{"compound": "PtCu3", "space_group": "Pm-3m", "system": "(111) surface", "method": "r²SCAN", "remark": "on (111), nearest to Pt", "dissociation barrier of adsorbed H2S (r2SCAN) [eV]": 0.27, "r²SCAN transition state energy for dissociative chemisorption of H2S [eV]": -0.34}
{"compound": "Pd6PbTe(111)", "space_group": "Fm-3m", "method": "r²SCAN", "remark": "on the Pd3Pb side of (111), next to Pd", "dissociation barrier of adsorbed H2S (r2SCAN) [eV]": 0.21, "r²SCAN transition state energy for dissociative chemisorption of H2S [eV]": -0.3, "r2SCAN dissociative adsorption energy of H2S (adjacent fragments) [eV]": -1.12}